Calculated properties

Crystal	Symmetry	Functional	Result
trigonal HgNp₂I₆	P3̄1m	r2SCAN+rVV10	E_f -1.14 eV atom⁻¹
orthorhombic La₂Rh₂CuGe₃	Amm2	DFT-r2SCAN	unscreened intraband plasma energy 3.26 eV; minimum unscreened plasma energy over polarizations 2.47 eV; lowest volume plasmon energy E_p 14.66 eV; solar energy absorption of an opaque layer 49 %; daylight transmittance of a 10 nm film 31 %; hyperbolic window width 0.00 eV
tetragonal Y₅Zn₂Bi	I4/mcm	DFT-r2SCAN	occupation n_4d per Y atom 2.2; occupied Y 4d band center relative to the Fermi level -1.51 eV; occupation n_3d per Zn atom 9.9; occupied Zn 3d band center relative to the Fermi level -7.14 eV; occupation n_6s per Bi atom 1.6; occupied Bi 6s band center relative to the Fermi level -11.43 eV
Cr4SiSe8	F-43m	r2SCAN shifted to the HSE06 gap	refractive index extrapolated to infinite wavelength 3.33; clamped-ion dielectric permittivity ε(∞) 11.1; refractive index at a wavelength of 589 nm 3.61; direct optical absorption onset E_onset at 1 μm⁻¹ 0.80 eV; calculated optical absorption onset relative to E_g 0.04 eV; direct optical absorption onset E_onset at 10 μm⁻¹ 1.56 eV